First-principles data

| Compound | Theory | Remark | Base-10 logarithm of the desorption rate constant in s⁻¹ at 200 °C | Base-10 logarithm of the desorption rate constant in s⁻¹ at 300 °C | Base-10 logarithm of the desorption rate constant in s⁻¹ at 400 °C |
|---|---|---|---|---|---|
| CH2CHCHCO adsorbed on Rh(111) | detailed balance with unit sticking on RPBE//rev-vdW-DF2 | the same calculation in rev-vdW-DF2 missed its lab check on binding energies | 4.7 | 7.2 | 9.0 |
| CH₃Cl(ads) on Si-terminated TiSi₂(111), C54 phase | detailed balance with unit sticking on rev-vdW-DF2 | this method missed its lab check on binding energies | 12.4 | 12.8 | 13.0 |